AlAu3Pd4 [C2/m, #12] / r2SCAN / bulk modulus K 166 GPa
Ba2Si(011) slab [Pnma, #62] / r2SCAN / surface formation energy 0.50 J/m²
ThLa2O4Te [P4/mmm, #123] / r2SCAN / bulk modulus K 98 GPa
Rh2MgS4 [Fd-3m, #227] / r2SCAN / V/N 18.5 Å^3/atom
CaBi2S2F4 [I4/mmm], (114) surface / r2SCAN / surface formation energy 0.51 J/m²
BaGaSi [P-6m2] / r2SCAN / density 4.87 g/cm^3 / energy relative to competing phases -6 meV per atom / E_coh per atom 3.74 eV per atom / total density of states (TDOS) at E_F 0.40 per eV per atom
Ga2GeTe [I-42d], (102) surface / RPBE (remark: on (102), C next to Ge, O to Ga) / DFT-RPBE CO2 dissociation barrier starting from the gas-phase molecule 1.38 eV
Cu2CdSnTe2Se2 [Fmm2] / r²SCAN+rVV10 / E_form -0.32 eV per atom
ZnHg2S3 [Cmc21, #36] / HSE06 / E_form -0.48 eV per atom
Pb3BaTe4 [R-3m, #166], neutral lead vacancy defect / r²SCAN+rVV10 / change in total cell magnetization due to one vacancy 0.00 Bohr magnetons
SnSrTeO6(10-11) slab [P312, #149] / r2SCAN (remark: may be polar) / surface formation energy 1.06 J/m²
Hf2C(0001) slab [P-3m1, #164] / RPA, on RPBE's structures / CO adsorption energy (RPA) -2.44 eV